{"compound": "YSc2N3", "space_group": "P-3m1", "system": "neutral Sc on the Y site, 24 atoms/cell", "method": "LAK", "N(E) within ~0.4 eV of EF [states/eV per atom]": 0.008}
{"compound": "CaSn2P2", "space_group": "R-3m", "method": "optB88-vdW", "N(E) within ~0.4 eV of EF [states/eV per atom]": 0.118}
{"compound": "ZrNi4Cu", "space_group": "F-43m", "system": "neutral Cu vacancy defect, 24 atoms/cell", "method": "r2SCAN", "N(E) within ~0.4 eV of EF [states/eV per atom]": 0.712}
{"compound": "RuCoCu2Al6", "space_group": "P3m1", "method": "SCAN+rVV10", "N(E) within ~0.4 eV of EF [states/eV per atom]": 0.388}
{"compound": "MgY2Sn9", "space_group": "P4/mmm", "system": "Hf substituting for Y, 1 in 4", "method": "HISS", "N(E) within ~0.4 eV of EF [states/eV per atom]": 0.381}
{"compound": "TiIr2Al8", "space_group": "Immm", "system": "Pb substituting for Al (next to 7 Al, 3 Ir and 1 Ti), 6.25% Pb", "method": "r2SCAN", "remark": "doubtful: the average over energy may be far from the value at the Fermi level itself, and can even change the other way", "N(E) within ~0.4 eV of EF [states/eV per atom]": 0.239}
{"compound": "Ca2RhPdN", "space_group": "P4/mmm", "system": "C atom occupying a N lattice site, 1/6 substitution", "method": "r2SCAN", "N(E) within ~0.4 eV of EF [states/eV per atom]": 0.407}
{"compound": "NpIr2Si2", "space_group": "Cmme", "method": "PBEsol", "remark": "not the ground state", "N(E) within ~0.4 eV of EF [states/eV per atom]": 1.606, "spin polarisation in the vicinity of the Fermi level [%]": 67.99, "largest single-site spin moment (m_max) [Bohr magnetons]": 3.319}
{"compound": "Sc2NiIn", "space_group": "P4/mmm", "system": "neutral Sc interstitial, 32 atoms/cell", "method": "HSEsol", "N(E) within ~0.4 eV of EF [states/eV per atom]": 0.453}
{"compound": "La2ScPt3Si4", "space_group": "P-4m2", "system": "neutral Pt on the Si site (site 2 of 3), 30 atoms/cell", "method": "r2SCAN+SOC", "N(E) within ~0.4 eV of EF [states/eV per atom]": 0.466}
{"compound": "CaAg2In5", "space_group": "Immm", "system": "Zn substituting for Ag, 1 in 6", "method": "LDA", "N(E) within ~0.4 eV of EF [states/eV per atom]": 0.322}
{"compound": "NbW2S3Te3", "space_group": "Cm", "system": "Se atom occupying a S lattice site (site 2 of 3), 1/9 substitution", "method": "HSE06", "N(E) within ~0.4 eV of EF [states/eV per atom]": 0.249}
{"compound": "HoNi4Au", "space_group": "F-43m", "system": "Lu atom occupying a Ho lattice site, 1/4 substitution", "method": "PBEsol", "N(E) within ~0.4 eV of EF [states/eV per atom]": 1.639, "spin polarisation in the vicinity of the Fermi level [%]": -40.79, "total magnetization of the cell [Bohr magnetons]": 14.03, "largest single-site spin moment (m_max) [Bohr magnetons]": 3.792}
{"compound": "Y2Ni3Cu", "space_group": "P63/mmc", "system": "neutral Cu on the Y site, 36 atoms/cell", "method": "HSE06", "N(E) within ~0.4 eV of EF [states/eV per atom]": 0.387}
{"compound": "W2Ti2Mo4Se15S", "space_group": "P1", "method": "HSE06+D3(BJ)", "N(E) within ~0.4 eV of EF [states/eV per atom]": 0.205}
{"compound": "V2TiMoS8", "space_group": "Pmm2", "system": "neutral Mo on the vanadium site (site 1 of 2), 24 atoms/cell", "method": "r2SCAN", "N(E) within ~0.4 eV of EF [states/eV per atom]": 0.356, "spin polarisation in the vicinity of the Fermi level [%]": -3.65, "total magnetization of the cell [Bohr magnetons]": 4.125, "largest single-site spin moment (m_max) [Bohr magnetons]": 0.996}
{"compound": "Y4InS3", "space_group": "I4/mmm", "method": "r2SCAN+D3(BJ)", "N(E) within ~0.4 eV of EF [states/eV per atom]": 0.265}
{"compound": "Ni2CuAl4", "space_group": "C2/m", "method": "HSEsol", "N(E) within ~0.4 eV of EF [states/eV per atom]": 0.228}
{"compound": "TiNi5Si", "space_group": "P4/mmm", "method": "r2SCAN+rVV10", "N(E) within ~0.4 eV of EF [states/eV per atom]": 0.337}
{"compound": "FeCo9", "space_group": "P-6m2", "method": "rVV10", "N(E) within ~0.4 eV of EF [states/eV per atom]": 1.117, "spin polarisation in the vicinity of the Fermi level [%]": -41.38, "largest single-site spin moment (m_max) [Bohr magnetons]": 2.300}
{"compound": "Pd2NiZn", "space_group": "Fm-3m", "system": "neutral Zn vacancy defect, 32 atoms/cell", "method": "r2SCAN", "remark": "doubtful: the run may have ended in a false, metastable or unconverged electronic or spin state", "N(E) within ~0.4 eV of EF [states/eV per atom]": 0.785, "spin polarisation in the vicinity of the Fermi level [%]": -72.99, "total magnetization of the cell [Bohr magnetons]": 8.087, "largest single-site spin moment (m_max) [Bohr magnetons]": 0.918}
{"compound": "sudovikovite (PtSe2)", "method": "LDA", "N(E) within ~0.4 eV of EF [states/eV per atom]": 0.267}
{"compound": "Mn4AuC2As", "space_group": "P-6m2", "method": "N12", "N(E) within ~0.4 eV of EF [states/eV per atom]": 0.606, "spin polarisation in the vicinity of the Fermi level [%]": -27.57, "largest single-site spin moment (m_max) [Bohr magnetons]": 2.410}
{"compound": "Ba2Pt3ZnSi4", "space_group": "C222", "system": "La atom occupying a Ba lattice site, 1/6 substitution", "method": "BEEF-vdW", "N(E) within ~0.4 eV of EF [states/eV per atom]": 0.455}